| compound | space group | method | remark | result | measured |
|---|---|---|---|---|---|
| HoAuGe (holmium gold germanide) | P6$_{3}$mc, No. 186 | r²SCAN | - | C$_{11}$ 189 GPa; C$_{12}$ 102 GPa; C$_{13}$ 65.9 GPa; C$_{33}$ 133 GPa; C$_{44}$ 62.0 GPa | - |
| KCaCu$_{2}$Cl$_{6}$ (potassium calcium copper chloride) | P-1, No. 2 | r2SCAN+U+rVV10 | - | average atomic basin volume of potassium from Bader analysis 21.0 Å3; average atomic basin volume of calcium from Bader analysis 13.0 Å3; average atomic basin volume of copper from Bader analysis 16.8 Å3; average atomic basin volume of chlorine from Bader analysis 34.1 Å3 | - |
| W-Rh-Ir compound W$_{2}$Rh$_{3}$Ir$_{3}$ | Pm, No. 6 | r²SCAN | - | absorption cross section per unit volume of a small sphere in water from 400 to 700 nm 5.7 μm²/μm³; absorption cross section per unit volume of a small sphere in water from 700 to 1350 nm 3.2 μm²/μm³ | - |
| Mn-Au-Zn compound MnAu$_{2}$Zn$_{8}$ | Immm, No. 71 | r²SCAN | - | calculated band gap with SOC 0.00 eV | - |
| PtGe$_{2}$Te$_{2}$Se$_{2}$ | C2/m, No. 12 | r2SCAN+rVV10 | - | C$_{46}$ -10.4 GPa | - |
| RbRuS$_{2}$ (rubidium ruthenium sulfide) | C2/c, No. 15 | r2SCAN+rVV10 | - | first-neighbor distance r(Ru–S) 2.25 Å; first-neighbor distance r(Rb–S) 3.37 Å | - |
| RbErS$_{2}$ (rubidium erbium sulfide) | R-3m, No. 166 | r2SCAN+rVV10 | 4f levels left out | distance to the convex hull 0.0 meV atom⁻¹; mass density 5.00 g/cm³ | - |
| K$_{3}$Sm$_{2}$AcSe$_{6}$ (potassium samarium actinium selenide) | C2/m, No. 12 | r2SCAN+rVV10 | - | formation energy -2.1 eV atom⁻¹ | - |
| ordered Cs$_{1.5}$Rb$_{0.5}$AuH$_{3}$ | P-3m1, No. 164 | r2SCAN+rVV10 | - | calculated min. direct gap (incl. SOC) 2.53 eV | - |
| NiMnF$_{6}$ (nickel manganese fluoride) | R-3, No. 148 | r2SCAN+U | - | magnetic Curie temperature 45 K; mean-field estimate of the ordering temperature 63 K; θ$_{CW}$ 60 K; magnon bandwidth 27 meV; stiffness constant D in the magnon dispersion E = Dq² 26 meV Å²; A$_{ex}$ 0.58 pJ/m | Curie temperature = 39 K (ordered VF3 type), Curie-Weiss temperature = 44 K (LiSbF6 type) |
| ZnGe(PO$_{4}$)$_{2}$ | C2/m, No. 12 | r²SCAN | - | m$_{h}$* (∥ b) 1.1 m₀; effective mass of holes at an angle of 12° to [101] 1.6 m₀; effective mass of holes at an angle of 2° to [10−1] 3.6 m₀ | - |
| NaTlTeCl$_{6}$ | P-31c, No. 163 | r2SCAN+rVV10 | - | electron effective mass m* 1.70 m₀ | - |
| Mg5Zr | P4/mmm | r²SCAN | - | C$_{11}$ 91.7 GPa; C$_{12}$ 14.5 GPa; C$_{13}$ 42.3 GPa; C$_{33}$ 53.3 GPa; C$_{44}$ 59.9 GPa; C$_{66}$ 24.4 GPa | - |
| Ra2N2I | C2/c | r2SCAN+rVV10 | - | N 2p electron count per atom (filled states) 3.7; occupied N 2p band centre relative to E$_{F}$ -4.43 eV; I 5p electron count per atom (filled states) 5.6; occupied I 5p band centre relative to E$_{F}$ -4.39 eV | - |
| Sc$_{2}$GeTe$_{4}$ | C2/m, No. 12 | r2SCAN+rVV10 | - | mean Bader charge on scandium atoms 1.68 e; mean Bader charge on germanium atoms 0.53 e; mean Bader charge on tellurium atoms -0.97 e | - |
| Fe-Co compound FeCo | P4mm, No. 99 | r²SCAN | - | plasma frequency ω$_{p}$ 6.61 eV; RMS Fermi velocity 6.47 ×10⁵ m/s; product of resistivity and mean free path 10.3 ×10⁻¹⁶ Ω m²; lowest plasma frequency ω$_{p}$ 6.56 eV; Drude plasma energy (maximum over directions) 6.64 eV; resistivity × MFP along the best axis 9.54 ×10⁻¹⁶ Ω m² | - |